First-principles data

AlI3 in Pnma by r²SCAN+rVV10 -> enthalpy of formation -0.71 eV/atom; vs experimental value: AlI3 (P21/c): formation enthalpy = -75 kcal/mol (298 K)
CsTlBi2S4 in Pm by r²SCAN+rVV10 -> V/N 29.1 Å^3/atom